Computed values

KFeO₂ (space group No. 122), Rb on the K site, site fraction 1/8
functional: PBEsol+SOC
net spin moment of the cell: 0.000 μB
largest spin moment on one atom: 3.448 μB
largest orbital moment on one atom, in size: 0.019 μB

NiSeO₄ (space group No. 63), Nb on the Se site, site fraction 1/6
functional: SCAN+rVV10
net spin moment of the cell: 11 μB
largest spin moment on one atom: 1.676 μB

Magnéli phase Ti₅O₉, Ca on the Ti site (site 5 of 6), site fraction 1/10
functional: HSE06
net spin moment of the cell: 2 μB
largest spin moment on one atom: 0.657 μB

SrWO₄ (space group No. 15), Co on the W site, site fraction 1/4
functional: r2SCAN
net spin moment of the cell: 3 μB
largest spin moment on one atom: 1.660 μB

BaSrCu2S2F2 (space group P4mm), neutral Cu vacancy, 32-atom cell
functional: r2SCAN
remark: doubtful
net spin moment of the cell: 0.333 μB
largest spin moment on one atom: 0.027 μB

Sr₃Sn₂O₇ (space group No. 63), H on the O site (site 1 of 4), site fraction 1/28
functional: AM05
remark: doubtful: the moment doesn't fit the electron count, so bands are partly filled on this k-mesh
net spin moment of the cell: 0.896 μB
largest spin moment on one atom: 0.189 μB

Li₂PbGeCl₆ (space group No. 146), Sb on the Ge site, site fraction 1/4
functional: LDA
net spin moment of the cell: 0.998 μB
largest spin moment on one atom: 0.294 μB

wolframite NiWO₄, Pd on the Ni site, 25% Pd doping
functional: vdW-DF
remark: not the ground state
net spin moment of the cell: 4 μB
largest spin moment on one atom: 1.552 μB

RuCuAl (space group No. 216), Mo on the Ru site, 6.25% Mo doping
functional: r2SCAN
remark: doubtful
net spin moment of the cell: 2 μB

Zn3Al2Se6 (space group R3), Bi substituting for Se (site 1 of 4), 1 in 24
functional: EV93
net spin moment of the cell: 0.986 μB
largest spin moment on one atom: 0.277 μB

CsCr₅S₈ (space group No. 12), Cl on the S site (site 1 of 4), 6.25% Cl doping
functional: PBEsol
remark: not the ground state; doubtful: the moment doesn't fit the electron count, so bands are partly filled on this k-mesh
net spin moment of the cell: 29.23 μB
largest spin moment on one atom: 2.719 μB

monoclinic Ga₂S₃, Rh on the Ga site (site 2 of 2), site fraction 1/12
functional: WC
net spin moment of the cell: 2 μB
largest spin moment on one atom: 0.963 μB

Li₃H₃N₂ (space group No. 6), neutral H vacancy (site 1 of 2), supercell of 32 atoms
functional: PBEsol
net spin moment of the cell: 1 μB
largest spin moment on one atom: 0.544 μB

MoOCl₃ (space group No. 14), Ta on the Mo site, site fraction 1/8
functional: LDA
net spin moment of the cell: 7 μB
largest spin moment on one atom: 0.780 μB

CoTeMoO₆, neutral Co vacancy in a sheet, supercell of 36 atoms
functional: TASK
remark: not the ground state
net spin moment of the cell: 11 μB
largest spin moment on one atom: 3.059 μB

Cs₂MnCl₄ (space group No. 12), Bi on the Mn site, site fraction 1/4
functional: SOGGA
net spin moment of the cell: 4.001 μB
largest spin moment on one atom: 4.400 μB